| Compound | Symmetry | System | Theory | Remark | Surface energy [J/m^2] |
|---|---|---|---|---|---|
| ZrTi<sub>3</sub>N<sub>3</sub> (zirconium titanium nitride) | C2/m | (101)-oriented surface | r2SCAN | - | 1.92 |
| ZnSnAs<sub>2</sub> (zinc tin arsenide) | P-42c | (101)-oriented surface | r2SCAN+rVV10 | - | 0.89 |
| D024 Pd<sub>3</sub>Zr | P6<sub>3</sub>/mmc | (20-21)-oriented surface | r2SCAN+rVV10 | - | 2.31 |
| AsCa<sub>2</sub>Lu<sub>2</sub>NaS<sub>4</sub> | C2/m | (001)-oriented surface | r2SCAN | - | 0.67 |
| Cu<sub>2</sub>Mg<sub>5</sub>Cd<sub>3</sub>I<sub>18</sub> (copper magnesium cadmium iodide) | P321 | (10-10)-oriented surface | r2SCAN+rVV10 | perhaps lowered by a distortion | 0.20 |
| skutterudite CoSb<sub>3</sub> | - | (310)-oriented surface, spin-paired calculation | r2SCAN | may be polar | 1.00 |
| Li-La-Mg compound LiLaMg<sub>2</sub> | P4<sub>2</sub>/mmc | (210)-oriented surface | r2SCAN | - | 0.88 |
| CrN<sub>2</sub> (chromium nitride) | P6<sub>3</sub>/mmc | (20-21)-oriented surface, spin-paired calculation | r2SCAN | - | 2.93 |